Computed values

- wolfram, (111) surface, 3.6 Å thick film: r²SCAN+rVV10 (remark: doubtful: it includes the strain energy of another functional's geometry) surface energy σ 4.05 J/m²; vs experimental value: W (Im-3m): mean surface energy 2.9 J/m²
- palladium diselenide (space group Pa-3, No. 205), (001) surface, 12.2 Å thick film: PET-MAD-S 1.6 (machine-learned potential) surface energy σ 0.27 J/m²